{"formula": "gaseous AlMe2(SiH3)", "case": "name: dimethyl(silyl)aluminium", "xc": "PBE0-D3(BJ)//ωB97X-D3(BJ)", "remark": "not checked against measurements", "vertical ionization energy [eV]": 8.99, "adiabatic ionization energy [eV]": 8.19, "adiabatic electron affinity [eV]": 0.53, "anion vertical detachment energy [eV]": 1.22}
{"formula": "O3 adsorbed on Rh(111) already carrying 6.0 O adatoms per square nanometre", "case": "1.01 nm² surface supercell", "xc": "rev-vdW-DF2", "remark": "an adsorbed state may be short-lived; it may split as it lands", "net Bader charge on the adsorbate [e]": -0.64, "work function change on adsorption [eV]": 0.15, "highest harmonic wavenumber of the adsorbate [cm-1]": 808}